Computed values

[DD-PBE0 on HSE06 geometries] rutile TiO2 [P42/mnm], Mn on Ti's site, charge 0, spin 3/2, about D2h symmetry, nucleus: Ti with 6 O at 1.93 to 1.99 Å, 2.93 Å from the atom with the most spin, mean of 2 alike (remark: hardly checked against measurements for such a metal): isotropic ⁴⁷Ti hyperfine coupling a = -2.23 MHz, axial ⁴⁷Ti hyperfine coupling b (A∥ = a + 2b) = -0.28 MHz